| formula | space group | system | method | remark | result |
|---|---|---|---|---|---|
| low-density non-crystalline InGaZnO4 (mass density 4.75 g/cm³) | - | Ga atom (neighbours O at 1.84, 1.87 and 1.88 Å; H at 1.61 Å; nearest metal Zn at 3.18 Å; 1.61 Å from the defect) at an O vacancy holding two H (charge 0; as two H on metals; the missing O was bonded to 2 In, 1 Ga and 1 Zn; nearest metals In at 2.0 Å, Ga at 2.3 Å, Zn at 2.6 Å, In at 2.6 Å and Zn at 3.5 Å) | r²SCAN ΔSCF | not checked against measurements; a learned potential made the glass; includes a lasting rearrangement of the glass | Ga 2p core-level binding energy shift relative to the Ga average in the defect-free film 0.18 eV |
| the reaction CH3C(CH3)NC(CH3)NCH(CH2)CH2* → CH3C(CH2)NC(CH3)NCH(CH2)CH2* + H* on Al-terminated NiAl(100) | - | - | rev-vdW-DF2 | this method missed its lab check | intrinsic activation energy of the surface step, from the adsorbed reactant 1.21 eV |
| V-doped 3C-SiC (F-43m) with 3.12% of the C sites substituted (1.5×10²¹ cm⁻³) | - | ordered neutral dopants, r2SCAN lattice parameters of the pristine host, site symmetry 3m, spin-orbit coupling neglected | LAK on r²SCAN geometries | not checked against measurements; the conduction band edge is ill-defined | shift on doping of the fourth-lowest level into which the conduction band edge splits (majority spin) 0.608 eV; spectral weight of the fourth-lowest level into which the conduction band edge splits (majority spin) 16 % |
| an extra Zn atom in borophosphosilicate glass with three B and two P to 14 Si | - | mean over cells' lowest sites | HSE06 on r²SCAN geometries | not checked against measurements; the glass is a bond-switching model | ε(+/2+) − E_v 3.38 eV; ε(0/+) − E_v 3.57 eV |
| Ga-Zn-O in the amorphous phase (Ga:Zn at. ratio 1:2) | - | Zn atom (bonded to 4 O; 2.35 Å from the defect) at an O vacancy with one H 3.9 Å away (charge -1; as H on metal; the missing O was bonded to 4 Zn; the metals nearest to the vacant site are Zn at 1.6 Å, Zn at 1.8 Å, Zn at 1.9 Å, Zn at 2.1 Å and Zn at 2.9 Å) | r2SCAN | such values missed their lab check; a learned potential made the glass; it may ionize in a larger cell; metals trap two of the electrons, and in HSE06 such forms are almost never as stable as charge +1 | ⁶⁷Zn quadrupolar coupling constant C_Q 29.5 MHz; η_Q 0.19 |
| Ga-Zn-O in the amorphous phase (Ga:Zn at. ratio 5:1) | - | Ga atom (bonded to 4 O at 1.83 to 1.87 Å), no defects, quench #6 | r2SCAN | such values missed their lab check; a learned potential made the glass | ⁷¹Ga C_Q -11.8 MHz; η_Q 0.47 |
| clean (111)-oriented copper surface | - | one impact of a neutral 25 eV F atom, θ = 0° from the surface normal, impact parameters b_1 = 0.71 Å and b_2 = 1.90 Å (both top-layer Cu), T_slab = 0 K, depth = 0 at the topmost host atom, negative above | r²SCAN molecular dynamics | one trajectory, not a mean | instantaneous penetration depth of the projectile at 23.3 fs -0.53 Å; instantaneous penetration depth of the projectile at 29.8 fs -0.78 Å; instantaneous penetration depth of the projectile at 41.6 fs -1.54 Å; instantaneous penetration depth of the projectile at 53.7 fs -2.32 Å; instantaneous penetration depth of the projectile at 66.5 fs -3.00 Å; instantaneous penetration depth of the projectile at 80 fs -3.60 Å |
| As at the Ga site near the cation-terminated In0.5Ga0.5As(001) interface with Al2O3 on top | - | 3.1 Å into the In0.5Ga0.5As from interface 1, the upper cation-terminated (001) face of In0.5Ga0.5As against Al2O3, at a site bonded to 4 As, Fermi level at the VBM of In0.5Ga0.5As, against grey As and α-Ga | r2SCAN | one site in one model; the defect moves or rebonds away from this site; not checked against measurements | formation energy of the defect with charge q = 0 2.10 eV |
| the reaction Ru(acac)2(CO)2* + H* → Ru(acac)(CO)2* + Hacac* on Ru(10-15) | - | Hacac: acetylacetone (enol), acac: acetylacetonate | rev-vdW-DF2 | this method puts whole depositions too far uphill | surface reaction energy ΔE, each adsorbate in its own cell -1.97 eV |
| rhombohedral TiBaO3 | - | Mg_Ti center | r²SCAN with HSE06 band edges + a polaron self-interaction correction | a charge may not be stable | zero-phonon transition energy for electron capture by the q = -1 defect 3.31 eV; relaxation energy for electron capture in charge state -1 0.99 eV; ⟨ħω⟩ (e⁻ capture, initial q = -1) 55 meV; lower limit of the Huang-Rhys parameter for electron capture at q = -1 18.1; classical barrier for nonradiative electron capture in the -1 charge state 1.37 eV; PL band width W(300 K) for electron capture by the -1 state 0.62 eV |
| H/Si(110) (H-capped everywhere but the reacting site) | - | band of the symmetric Ge-Cl stretch of Cl bonded to Ge (mixed with the Ge-Si stretch of Si bonded to Ge and three Si; motion of the slab's own bonds; one mode per cell) at the reacting site after the step GeCl4(g) → GeCl3* + Cl* (at two bonded surface atoms (bare Si and bare Si)), 1.3 nm² surface cell | rev-vdW-DF2 | not checked against measurements; the product may have lower forms; less sure, as it couples to atoms that were held | infrared intensity per cell for polarization perpendicular to the surface 6.6 km/mol |
| Ce in place of Zr at the 180° domain wall on (010) in polar orthorhombic (Pca21) ZrO2 | - | with the tetragonal pattern reversed and the polar layers in register, which is locally Pbca, charge 0, defect at (0, 0, 0) of the non-polar parent's cell, one defect per 54 Å² of wall, wall moving with oxygen crossing the cation plane | HSE06 on r²SCAN+rVV10 geometries | not checked against measurements | barrier to the wall stepping through the defect in the more favourable direction 0.847 eV; activation energy of the single wall step that crosses the defect, taken in the harder direction 0.883 eV; overall energy barrier for the domain wall to pass the defect, easier direction 0.870 eV; ΔE_barrier for the DW to pass the defect, overall, harder direction 0.883 eV; pristine-wall migration barrier for the same area of wall 0.768 eV |
| a-InGaZnO (In:Ga:Zn = 3:1:1) | - | O atom (bonded to 3 In and 1 Zn; 3.97 Å from the defect) at an O vacancy holding one H (charge +1; as H on metal; the missing O was bonded to 3 In; nearest metals In at 2.0 Å, In at 2.1 Å, In at 2.3 Å, Zn at 2.8 Å and Ga at 3.3 Å) | r2SCAN | such values missed their lab check; a learned potential made the glass; includes a lasting rearrangement of the glass | ¹⁷O C_Q 1.50 MHz; η_Q 0.81 |
| O-deficient site (V_O) with added H close to the a-Al2O3/a-SiO2 interface | - | at a depth of 0.5 Å in amorphous SiO2 from interface 1 | TASK | one site in one model; the passivant doesn't stay bonded at the defect; includes a wider rearrangement of the stack; an unsure charge correction; its depth differs with its charge; the same calculation in HSE06 missed its lab check | (+3/+1) charge transition level above the VBM of amorphous Al2O3 1.14 eV |
| 2H-MoS2 (P63/mmc) with Sb on 2.08% of the S sites (7.7×10²⁰ cm⁻³) | - | bulk layered crystal, periodic array of neutral dopants, at the undoped r2SCAN+rVV10 lattice, no spin-orbit coupling | HSE06 on r²SCAN+rVV10 geometries | this method missed its lab check; its carriers are neither clearly free nor bound | calculated ΔE_g on doping (host-like band edges) -0.120 eV |
| gas-phase ion-pair formation e⁻ + La(NH2)(OiPr)2 → La(OiPr)2⁺ + NH2⁻ + e⁻ | - | - | ωB97M-V//ωB97X-D3(BJ) | not checked against measurements | thermochemical reaction threshold ΔE(0 K) 7.89 eV |
| hydroxylated monoclinic HfO2(-111), with 2.3 terminal OH and 2.3 bridging OH per nm² | - | band of the Si-O stretch of O bonded to Hf and Si (one mode per cell) at the reacting site after the step O-H* + Si(nPr)Cl3 → O-Si(nPr)Cl2* + HCl, 1.3 nm² cell | rev-vdW-DF2 | the product may have lower forms | average length of the stretching bonds 1.657 Å |
| GeS2 in non-crystalline form | - | one CO2 molecule, one amorphous cell, at the diffusion path's bottleneck, nearest atom 2.52 Å from its center in the gas-free matrix, minimum penetrant–matrix distance O–S 2.88 Å | r²SCAN+rVV10 | a learned potential made the glass; the barrier is only a lower bound for its path | jump distance 1.3 Å; max. net displacement of a matrix atom in the diffusion jump 0.5 Å; hopping barrier for that one jump from its shallower minimum, using coarser settings 0.06 eV; single-hop migration barrier from the deeper site (coarser settings) 0.07 eV |
| Ir(PF3)4 adsorbed on Ir(111) precovered with 3.7 N per nm² | - | 1.61 nm² cell | RPBE//rev-vdW-DF2 | the same calculation in rev-vdW-DF2 missed its lab check on clean surfaces; an adsorbed state may be short-lived | energy of formation from Ir(s), HF(g), PH3(g) and H2(g) -4.39 eV |
| MoP | P-6m2, hexagonal | (10-10) facet, WC-type structure, 16.8 Å slab, cut between atomic planes 1.87 Å apart, with P outermost on one side and Mo on the other, reconstructed in a cell of 6.36 × 6.47 Å, on the side cut with Mo outermost, for the outermost P atom | r2SCAN | r2SCAN probably overstates the clean faces' magnetism | net Bader charge -0.61 e; nearest P–Mo separation 2.447 Å |
| (0001) face of β-Si3N4 bearing 6.0 NH2 and 6.0 NH per 100 Å² | - | reaction N-SiH2(NH2)* + NH3 → N-SiH(NH2)2* + H2 (co-reactant's ligand exchange; following N-H* + SiH2(NEt2)2 → N-SiH2(NEt2)* + HNEt2 and then N-SiH2(NEt2)* + NH3 → N-SiH2(NH2)* + HNEt2; the grafted Si is bonded to one NH of the surface), cell area 1.50 nm² | r²SCAN+rVV10 | - | Δμ_z per cell (z outward, surface after the step minus surface before, any gaseous product removed) -0.09 e Å |
| α-cristobalite SiO2(101) with 4.9 F per nm² | - | ligand transfer F* + SiBr(CH3)3 → Br* + SiF(CH3)3, which hands Br to a top Si atom (originally bonded to 3 O and 1 F), 1.63 nm² cell | ωB97M-V//r²SCAN+rVV10 | not checked against measurements | adsorption energy before reaction (negative if bound) -0.47 eV; net reaction energy including product desorption, relative to the separated reactants 0.16 eV; reaction energy to the adsorbed products, referenced to the separated reactants, excluding desorption -0.18 eV; desorption energy of the product molecule 0.34 eV |
| a single S adatom on Al(111) | - | - | r²SCAN+rVV10 | - | nearest-neighbour distance to Al at the preferred adsorption site 2.34 Å; elevation above the unadsorbed surface's outermost atom at the energetically lowest site 1.60 Å; adatom local spin magnetic moment, magnitude, by Hirshfeld analysis at the energetically most favourable site 0.00 μB; energy in the hcp hollow less that in the fcc hollow 0.331 eV |
| saturated AlN(10-10) with one Al–NH2 bond per topmost Al and one N–H bond per topmost N | - | band of the antisymmetric N-H stretch of weakly hydrogen-bonded NH2 bonded to Al (2 modes per cell) at the reacting site after the step N-H* + N-Hf(NH2)3* → (N)2Hf(NH2)2* + NH3 (earlier: HfCl4 binds at N-H and loses Cl as HCl, then NH3 replaces the grafted group's Cl with NH2, releasing HCl (three times)), 0.9 nm² surface cell | r²SCAN+rVV10 | not checked against measurements; the product may have lower forms | infrared intensity per cell for polarization perpendicular to the surface 0.0 km/mol |